DFT results

[PET-OMat-S (machine-learned potential)] MgMn2Hg2Te5 (Cm): bulk modulus = 36 GPa
[PET-MAD-S 1.6 (machine-learned potential)] K2PbSnGeTe4 (Cm): bulk modulus = 20 GPa
[PET-OMat-S (machine-learned potential)] Zr3Co2Ga3 (P-62m): bulk modulus = 121 GPa
[rVV10] PtSe (R-3m): bulk modulus = 67 GPa
[PET-OMat-S+D3(BJ) (machine-learned potential)] Na2GeN2 (C2/m): bulk modulus = 42 GPa
[HSEsol] Cr6GaP (Pm-3): bulk modulus = 295 GPa
[r²SCAN] AgCu2SbSe4 (I-42m): bulk modulus = 60 GPa
[SevenNet-l3i5 (machine-learned potential)] Y3LuC3 (Cc): bulk modulus = 104 GPa